Simulation summary

Formula	Symmetry	Case	Method	Remark	Result
trigonal InAl5As2Sb4	#156	Se incorporated on the Sb sublattice (Se(Sb)) (site 3 of 4), 1 in 12	PBEsol	doubtful	substitution energy E_sub -0.3 eV
rhombohedral Zr2Se3	#148	-	PET-MAD-S 1.6 (machine-learned potential)	-	V/N 24 A^3/atom
Rh3Pt	I4/mmm	(100) surface, 9.5 Å film	r2SCAN+D3(BJ)-ATM	-	DOS within ~0.2 eV of E_F 1.685 states/eV per atom
rhombohedral Ga2SeS	#160	-	rev-vdW-DF2	-	ΔH_f -0.6 eV/atom
monoclinic ScIn6GaN8	#12	neutral N-site vacancy (V(N)) (site 2 of 4), 32-atom cell, from the pure elements	r²SCAN	doubtful	defect formation enthalpy ΔH_f 1.9 eV
BaHgSnS4	Ama2	Bi substituting for Sn, 1 in 4	r²SCAN	-	cell parameter a 10.99 Å; cell length b 10.96 Å; c-axis length 6.722 Å; ⟨d_NN⟩ (dopant site, 4-fold coordination) 2.590 Å; relative change in mean atomic volume 0.949 %
La2Rh3Au	R-3m	-	LDA	-	DOS within ~0.4 eV of E_F 0.698 states/eV per atom
rhombohedral CaMg3O8	#148	-	HSE06	-	ΔH_f -1.8 eV/atom
rhombohedral Ca4Pd2Au (0001) surface	#166	8.1 Å film	PBEsol	-	DOS within ~0.2 eV of E_F 0.610 states/eV per atom
hexagonal germanium dioxide	-	Te incorporated on the Ge sublattice (Te(Ge)), 1 in 9	r2SCAN+rVV10	-	substitution energy E_sub 3.2 eV
MnGaGe	I4/mmm	(100) surface, 7.8 Å film	HSE06	-	magnetic moment 1.3 μ_B/atom
hexagonal Hf5Ge3	#193	Al incorporated on the Ge sublattice (Al(Ge)), 1 in 12	PBEsol	-	substitution energy E_sub 1.0 eV